1. rhombohedral intermetallic Tb₂CoOs₃ in R3̄m: DFT-r2SCAN (remark: 4f moments left out) magnetic moment 0.2 μB per atom
2. tetragonal W₂SiB₂ in P4/mbm: DFT-r2SCAN magnetic moment 0.0 μB per atom
3. BaS2 in C2/c: r2SCAN+rVV10 magnetic moment 0.0 μB per atom
4. Nb6AlSn in Pm-3: DFT-r2SCAN (remark: the magnetic order is undecided) magnetic moment 0.2 μB per atom
5. orthorhombic ZrMnSi (zirconium manganese silicide) in Pnma: DFT-r2SCAN magnetic moment 0.0 μB per atom
6. SrGa2Se2S2 in Fddd: r2SCAN+rVV10 magnetic moment 0.0 μB per atom
7. Cs2Te3 in Cmc21: HSEsol magnetic moment 0.0 μB per atom
8. orthorhombic intermetallic NaMgAu in Pnma: DFT-r2SCAN magnetic moment 0.0 μB per atom
9. triclinic ScTi₉N₉ (scandium titanium nitride) in P1̄: DFT-r2SCAN magnetic moment 0.0 μB per atom
10. tetragonal Sc₂GeO₂ in I4/mmm: r2SCAN+rVV10 magnetic moment 0.0 μB per atom
11. MgZn4Se5 in P3m1: DFT-HSE06 magnetic moment 0.0 μB per atom
12. orthorhombic Rb₂Zn₃SiP₄ in C222: r2SCAN+rVV10 magnetic moment 0.0 μB per atom